Crystal  Symmetry  Case  Theory  Result
Ca6Si2O  Fm-3m  holes  HSE06 + spin-orbit coupling  maximum power factor divided by relaxation time at 300 K 23 ×10¹⁰ W/(m K² s); maximum power factor divided by relaxation time at 600 K 39 ×10¹⁰ W/(m K² s); maximum power factor divided by relaxation time at 900 K 51 ×10¹⁰ W/(m K² s)
L12 lanthanum tristannide  -  -  PBEsol + spin-orbit coupling  unscreened plasma energy ħω_pl 6.6 eV; rms electron speed at E_F 0.82 ×10⁶ m/s; ω_log 9.1 meV; α²F(ω)/ω-weighted RMS phonon energy 10 meV; λ⟨ω²⟩ 85 meV²; λ-weighted median phonon energy 8.9 meV
SrY2Se4  Pnma  -  r2SCAN+rVV10 and r2SCAN  wavenumber ν̃ of the most intense IR line 152 cm-1; integrated intensity of the strongest infrared absorption band 605 km/mol; total intensity of the IR-active modes 2202 km/mol; frequency of the highest polar LO mode 258 cm-1
beta-yttrium pyrosilicate  C2/m  -  r2SCAN  rms vibrational amplitude of yttrium along a single axis at T = 298 K 0.069 Å; rms vibrational amplitude of silicon along a single axis at T = 298 K 0.064 Å; rms vibrational amplitude of oxygen along a single axis at T = 298 K 0.090 Å